Computed values

[r²SCAN] Sr3Au2Al9 [Immm]: plasma frequency = 3.98 eV, rms Fermi velocity = 6.03 ×10⁵ m/s, resistivity times mean free path = 19.7 ×10⁻¹⁶ Ω m², lowest plasma frequency = 3.38 eV, highest plasma frequency = 4.29 eV, resistivity times mean free path along best axis = 17.0 ×10⁻¹⁶ Ω m²